| compound | symmetry | case | theory | surface energy γ [J m⁻²] |
|---|---|---|---|---|
| calcium aluminum nitride (Ca3Al3N5) | P-1 | (100) face | DFT (r2SCAN) | 1.36 |
| GeSbS | C2/m | (100) face | r2SCAN+rVV10 | 0.18 |